Computed values

rutile-type WO₂ / DFT-r2SCAN / ΔEf -2.01 eV per atom; vs experiment: WO2 (monoclinic, P21/c): formation enthalpy = -589.5 kJ/mol (298 K)